Calculated properties

According to ωB97M-V//ωB97X-D3(BJ), the gas-phase dissociative ionization e⁻ + BMe(OiPr) → B(OiPr)⁺ + CH3 + 2 e⁻ (remark: not checked against measurements) has a thermochemical threshold Eth(0 K) of 10.91 eV.
According to r2SCAN-D4//ωB97X-D3(BJ), gas-phase negative ion formation via e⁻ + NiCl₂(C₂H₄) → NiCl(C₂H₄)⁻ + Cl (remark: not checked against measurements; the double hybrid and the other functionals disagree) has a thermochemical threshold Eth(0 K) of 1.08 eV.
At the CCSD(T)//ωB97X-D3(BJ) level, the electron-impact fragmentation of RuCl(CO)₃ gas into the cation Ru(CO)₃⁺ and the atomic anion Cl⁻ (remark: not checked against measurements) shows a thermochemical threshold Eth(0 K) of 7.44 eV.
At the PBE0-D3(BJ)//ωB97X-D3(BJ) level, dissociative ionization of gas-phase NbOF₃ by electron impact to give NbF₃⁺ + O + 2e⁻ (remark: not checked against measurements) shows a thermochemical threshold Eth(0 K) of 15.89 eV.
According to r2SCAN-D4//ωB97X-D3(BJ), the gas-phase ion-pair formation e⁻ + CH2(SiCl3)2 → SiCl3CHSiCl3⁺ (rearranged) + H⁻ + e⁻ (parent molecule: bis(trichlorosilyl)methane) (remark: not checked against measurements) has a thermochemical threshold Eth(0 K) of 12.19 eV.
At the B2GP-PLYP-D3(BJ)//ωB97X-D3(BJ) level, the CF₂CFO⁻ + CF₃⁺ ion-pair channel of gas-phase C₂F₅COF under electron impact (parent molecule: pentafluoropropionyl fluoride) (remark: not checked against measurements) shows a thermochemical threshold Eth(0 K) of 10.52 eV.
At the ωB97M-V//ωB97X-D3(BJ) level, F⁺ ejection from gaseous C₂F₅CH=CH₂ under electron impact (products: CH₂CHCF₂CF₂ + F⁺ + 2 e⁻) (parent molecule: 3,3,4,4,4-pentafluoro-1-butene) shows a thermochemical threshold Eth(0 K) of 22.83 eV.
According to CCSD(T)//ωB97X-D3(BJ), the gas-phase DEA reaction NiCl₂(PH₃) + e⁻ → NiCl(PH₃) + Cl⁻ (remark: not checked against measurements) has a thermochemical threshold Eth(0 K) of -0.77 eV.
At the B2GP-PLYP-D3(BJ)//ωB97X-D3(BJ) level, the gas-phase dissociative ionization e⁻ + nPrNH2 → NH2CH2CH2⁺ (rearranged) + CH3 + 2 e⁻ (parent molecule: propylamine) (remark: this method's mean absolute error is over its lab check's limit) shows a thermochemical threshold Eth(0 K) of 8.89 eV.
According to CCSD(T)//ωB97X-D3(BJ), the gas-phase dissociative electron attachment e⁻ + InMe(NMe2) → InMe⁻ + NMe2 (remark: not checked against measurements) has a thermochemical threshold Eth(0 K) of 0.93 eV.
At the B2GP-PLYP-D3(BJ)//ωB97X-D3(BJ) level, dissociative ionisation of gas-phase S₂Cl₂ by electron impact, giving SCl⁺, neutral SCl and 2 outgoing electrons (parent molecule: disulfur dichloride) (remark: not checked against measurements) shows a thermochemical threshold Eth(0 K) of 12.10 eV.
At the r2SCAN-D4//ωB97X-D3(BJ) level, the gas-phase dissociative electron attachment e⁻ + Fe(OH)(Me-amd) → Fe(OH)⁻ + Me-amd (Me-amd: N,N'-dimethylacetamidinato) (remark: not checked against measurements) shows a thermochemical threshold Eth(0 K) of 2.75 eV.
At the ωB97M-V//ωB97X-D3(BJ) level, the electron-impact fragmentation of ZrCl₃I gas into the cation ZrCl₃⁺ and the atomic anion I⁻ (remark: not checked against measurements) shows a thermochemical threshold Eth(0 K) of 8.21 eV.
According to CCSD(T)//ωB97X-D3(BJ), the gas-phase dissociative electron attachment e⁻ + ZnH(SiMe3) → ZnH + SiMe3⁻ (remark: not checked against measurements) has a thermochemical threshold Eth(0 K) of 2.09 eV.
At the B2GP-PLYP-D3(BJ)//ωB97X-D3(BJ) level, the gas-phase dissociative ionization e⁻ + GaMe(OtBu) → GaMe + OtBu⁺ (rearranged) + 2 e⁻ (remark: not checked against measurements) shows a thermochemical threshold Eth(0 K) of 8.33 eV.
According to PBE0-D3(BJ)//ωB97X-D3(BJ), the gas-phase dissociative ionization e⁻ + ZnCpCl → ZnCp + Cl⁺ + 2 e⁻ (remark: not checked against measurements) has a thermochemical threshold Eth(0 K) of 17.29 eV.
At the r2SCAN-D4//ωB97X-D3(BJ) level, gas-phase negative ion formation via e⁻ + SnF₃I → SnF₂I⁻ + F (remark: not checked against measurements) shows a thermochemical threshold Eth(0 K) of 0.58 eV.
At the PBE0-D3(BJ)//ωB97X-D3(BJ) level, the gas-phase dissociative ionization e⁻ + SbS2 → SbS + S⁺ + 2 e⁻ (remark: not checked against measurements) shows a thermochemical threshold Eth(0 K) of 12.97 eV.
At the B2GP-PLYP-D3(BJ)//ωB97X-D3(BJ) level, dissociative electron ionisation of an isolated ZrHCl₃ molecule giving neutral ZrCl₃, H⁺ and 2 outgoing electrons (remark: not checked against measurements) shows a thermochemical threshold Eth(0 K) of 16.43 eV.
At the B2GP-PLYP-D3(BJ)//ωB97X-D3(BJ) level, the gas-phase dissociative electron attachment e⁻ + Co(CO)(NO) → Co(CO) + NO⁻ (remark: not checked against measurements) shows a thermochemical threshold Eth(0 K) of 1.86 eV.
At the B2GP-PLYP-D3(BJ)//ωB97X-D3(BJ) level, the gas-phase dissociative electron attachment e⁻ + GaH2(NiPr2) → GaH2⁻ + NiPr2 (remark: not checked against measurements) shows a thermochemical threshold Eth(0 K) of 2.41 eV.
At the PBE0-D3(BJ)//ωB97X-D3(BJ) level, dissociative electron ionisation of isolated MgBr(NH₂) (products: MgBr, NH₂⁺, 2 e⁻) (remark: not checked against measurements) shows a thermochemical threshold Eth(0 K) of 14.41 eV.
According to PBE0-D3(BJ)//ωB97X-D3(BJ), the gas-phase DEA reaction RuOBr₃ + e⁻ → RuBr₃ + O⁻ (remark: not checked against measurements) has a thermochemical threshold Eth(0 K) of 2.72 eV.
According to B2GP-PLYP-D3(BJ)//ωB97X-D3(BJ), the gas-phase ion-pair process e⁻ + Ga(O₂CH)₂ → Ga(O₂CH)⁺ + O₂CH⁻ + e⁻ (remark: not checked against measurements) has a thermochemical threshold Eth(0 K) of 8.19 eV.